Calculated properties

1. (101)-oriented Zn$_2$In$_3$ surface (P4/mbm, No. 127), 12.6 Å thick film: HISS (remark: doubtful: it includes the strain energy of another functional's geometry) surface energy 0.5 J/m²
2. Zr$_3$Sc$_3$Sn$_2$ (Fmmm, No. 69): DFT (PBEsol) density of states within about 0.4 eV of the Fermi level 1.214 states/eV per atom, shear modulus (Hill average) 39.89 GPa, Young's modulus (Hill average) 104.2 GPa, highest zone-centre vibration of the computed cell 231.7 cm⁻¹, energy of mixing from Sc3Sn and Zr3Sn in the Pm-3m structure 2.436 meV/atom, Poisson's ratio (Hill average) 0.306